Computed values

| crystal | case | functional | remark | core-level Zr 3d5/2 binding energy (from the vacuum level of the adsorbate-free surface, calibrated to one measured line) [eV] |
|---|---|---|---|---|
| hydroxylated monoclinic ZrO2(-111) surface (4.5 bridging OH/nm²) | surface Zr atom (bonded to 6 O and H; 1.3 Å below the adsorbate-free surface's top heavy atom) beside the adsorbed product of the step O-H* + SiH2Cl2 → O-SiH2Cl* + HCl, adsorbed at a surface density of 0.75 × 10¹⁴ per cm² | r²SCAN ΔSCF on r²SCAN+rVV10 geometries | its lab check passed, but had no case like this; its calibration, in a metal, may not carry over; the product may have lower forms; less sure for a transition metal in a compound | 186.22 |